{"compound": "vacant O site near the boundary between non-crystalline ZrO2 and non-crystalline Al2O3", "system": "4-coordinated site (all Zr) in amorphous ZrO2, 1.8 Å away from interface 1", "method": "DFT-HSE06", "remark": "one site in one model; the glass itself may hold the carrier; this method missed its lab check", "E_t − E_v (+1/0), a-ZrO2 [eV]": 4.55, "energy from the +1/0 transition level up to the amorphous ZrO2 CBM [eV]": 0.51, "E_t − E_v (+1/0), a-Al2O3 [eV]": 4.59, "energy from the +1/0 transition level up to the amorphous Al2O3 CBM [eV]": 0.85}